DFT results

conversion of surface-bound cyclo[CH(O)CH₂CHCHCHCH] to cyclo[CCHCH₂CH(O)CHCH] by O adatoms, with OH* as co-product, on Ru(10-15)
functional: rev-vdW-DF2
remark: this method missed its lab check
E_act vs. separately adsorbed reactants: 1.34 eV

reaction of adsorbed Al(CH₃)₃ with adsorbed MoBr₄ to form adsorbed Al(CH₃)₃Br and MoBr₃ on Mo(110)
functional: optB88-vdW//rev-vdW-DF2
remark: the same calculation in rev-vdW-DF2 missed its lab check; close to its periodic image, so may depend on the cell's size; only an estimate, as no saddle converged; a reactant or product has no intact minimum
E_act vs. separately adsorbed reactants: 0.23 eV